Calculated properties

At the dielectric-dependent r²SCAN hybrid on r²SCAN geometries level, interstitial Ni at the threading mixed (a+c) dislocation in GaN in P63mc (b = 1/3⟨11-23⟩, line direction [0001], slip plane (1-100), lowest-energy core found, one defect every 10.4 Å along the line) (remark: the same calculation in r2SCAN missed its lab check in Si; the core shifts or is rebuilt, so it depends on the defects' spacing; may not be converged with the cell's size) shows a segregation energy to the dislocation for charge state +1, sign chosen so that positive means attraction of 4.32 eV.
At the r²SCAN+rVV10//rev-vdW-DF2 level, CH3CH(ads) → CH3(ads) + CH(ads) on HfSi(210) (Si termination, cell axes b < c < a) (remark: not checked against measurements) shows a ΔEr (each adsorbed species calculated separately) of 0.54 eV.
According to r²SCAN+rVV10, the etch step (*O)3SiCl + HF(g) → (*O)2SiClF + *OH (HF breaking the Si-O back bond) on α-cristobalite SiO2(101) slab terminated by 4.9 single Si–OH groups per nm² of surface (1.63 nm² surface cell) (remark: charges from the smooth valence density) has a total Bader charge Q of the gas-derived atoms in the TS structure of -0.10 e and an overall Bader (AIM) charge on the atoms of gas-phase origin with the products adsorbed on the surface of -0.16 e.
At the r²SCAN+rVV10 level, a free-standing (-111) slab of monoclinic (P21/c) HfO2 with 6 cation layers (bare slab, 2 In_Hf + 1 V_O per 44 Å² cell, In in the 2nd cation layer) (remark: this method missed its lab check) shows a segregation energy from the film's middle (negative if favorable) of -0.085 eV per In.
According to HSE06 on r²SCAN geometries, an O atom (bonded to 2 In and 1 Ga at 1.87 to 2.12 Å) in a-InGaZnO (In:Ga:Zn = 3:1:2) (undefected host, quenched structure no. 6) (remark: such values missed their lab check; a learned potential made the glass) has a ¹⁷O quadrupolar coupling constant C_Q of 4.88 MHz.
At the DD-PBE0 on HSE06 geometries level, a Mg–F defect pair (Mg_In–F_O) in cubic In2O3 (charge +1, spin 1/2, on the In site with 6 O at a mean 2.18 Å, about C1 symmetry, nucleus: In with 6 O at 2.14 to 2.19 Å, 2.19 Å from the atom with the most spin) (remark: the isotropic part lacks core polarization) shows a Fermi contact hyperfine parameter a of ¹¹⁵In of -125 MHz and an axial hyperfine parameter b for indium-115 (with A∥ = a + 2b) of -3.27 MHz.
At the r²SCAN level, K hopping between interstitial positions in ordered Hf0.5Zr0.5O2 in Pc (an ordered alloy, path: the lowest for long-range travel along one line, charge +1) (remark: a rival form or path lies close; not checked against measurements) shows a lowest eigenvalue of the saddle-point elastic dipole tensor relative to the orientation-averaged ground state (positive for lattice expansion) of -17.1 eV, an intermediate principal component of the activation elastic dipole, saddle point minus orientation-averaged ground state (positive if it expands the crystal) of 7.7 eV and a max. principal value of the migration dipole tensor, transition state minus orientational average of the ground state (> 0 for expansion) of 16.2 eV.
At the r²SCAN+rVV10//rev-vdW-DF2 level, the reaction cyclo[CH(SiCl2)CHCHCHCH]* → (Cp)* + SiCl2* on Si-terminated ZrSi2(021) (axes c < a < b) (remark: not checked against measurements) shows a ΔEr (each adsorbed species calculated separately) of -0.35 eV.
According to ωB97X-D3(BJ), the transition state of the gas-phase reaction Si(CH3)3(N(CH3)2) + HOSiH2OSiH2OH → Si(CH3)3(OSiH2OSiH2OH) + HN(CH3)2 (singlet path; second reactant: a molecular model of a pair of neighbouring silanols; surface modeled: silica) has an abs(ν_imag) of 100 cm-1 and a total Hirshfeld charge of the reactant 1 fragment of 0.40 e.
At the r²SCAN+rVV10 level, ZrO2 (Pca2₁) ((111) film, biaxial strain ε = -3%, uniform switching, oxygen passing through the cation planes via the Pbcm structure) (remark: not checked against measurements) shows a ferroelectric switching barrier of 98.9 meV per formula unit, a Ps = ΔP/2 along the c axis of 63.1 μC/cm² and an out-of-plane component of the spontaneous polarization (Ps) of 38.1 μC/cm².
According to a mean-field microkinetic model on rev-vdW-DF2 (worse than guessing on published processes), thermal ALD of Rh on Rh(111) from Rh(cod)Cp, then N2H4 (doses: 10 Pa for 2 s then 100 Pa for 10 s, with 5 s purges, cod: 1,5-cyclooctadiene) (remark: this model missed its lab check; the model has no sink for the precursor's carbon, so any that stays limits growth; rests on which adsorbates are assumed to crowd each other; the precursor may go on decomposing, so the real window may end far lower; the film may be impure; near this end, the cycles swing, perhaps falsely, and their mean is taken) has an ALD window lower temperature limit, 50–400 °C scan of 325 °C.
At the scalar-relativistic r²SCAN level, an isolated pair of neutral Sr and Bi atoms (lowest electronic state found, the interaction energy over the bare nuclei's repulsion) (remark: not checked against measurements; lacks spin-orbit coupling, which matters here) shows a screening function at an interatomic distance of 1.1 Å of 0.00477, a screening function at an interatomic distance of 1.2 Å of 0.00354, a screening function at an interatomic distance of 1.3 Å of 0.00266, a screening function at an interatomic distance of 1.4 Å of 0.00199, a screening function at an interatomic distance of 1.5 Å of 0.00149 and a screening function at an interatomic distance of 1.6 Å of 0.00111.
According to r²SCAN+rVV10 with HSE06 band edges, Y on Mo's site in 2H-MoSe2 in P63/mmc (remark: the carriers may be the host's own; less sure for a partly filled d or f shell; this method missed its lab check) has a (1-/0) charge transition level above the VBM of 0.34 eV, a (1-/0) charge transition level below the CBM of 1.05 eV, a (2-/1-) charge transition level above the VBM of 0.77 eV and a (2-/1-) charge transition level below the CBM of 0.63 eV.
At the r²SCAN level, Hf-site Pb (Pb_Hf) in ferroelectric orthorhombic HfO2 shows a r_min(Pb–O), charge state q = 0 of 2.09 Å, an off-centre displacement of the Pb atom at charge 0 of 0.05 Å, a r_min(Pb–O), charge state q = -2 of 2.25 Å and an off-centre displacement of the Pb atom at charge -2 of 0.13 Å.
At the PBE0-D4//rev-vdW-DF2 level, solid CH3GeNO (SMILES O=C=[N][GeH3]) (molecular solid crystallizing in Pnma with 4 formula units in the primitive cell) (remark: the same calculation in rev-vdW-DF2 missed its lab check on differences between like compounds; melting and decomposition are ignored) shows a log10 of the vapor pressure in Pa at -125 °C of -3.9, a log10 of the vapor pressure in Pa at -75 °C of 0.8, a log10 of the vapor pressure in Pa at -25 °C of 3.6, a log10 of the vapor pressure in Pa at 25 °C of 5.4 and a temperature giving 1 Torr saturation vapor pressure over the solid of 219 K.
According to r²SCAN, C substituting for B at the (111) coherent twin boundary in BN in F-43m (rotation twin, q = +1) has a carbon Bader net charge at the nearest site to the fault plane of 1.08 e, a nearest-neighbor distance of C on the site nearest the fault plane of 1.507 Å, a carbon Bader net charge away from the fault (bulk-like site) of 1.10 e and a C nearest-neighbour distance far from the fault plane of 1.506 Å.